Computed values

We ran GGA-PBE on HfTiN in Cmmm and found that its cell volume per atom is 13.9 Å³/atom.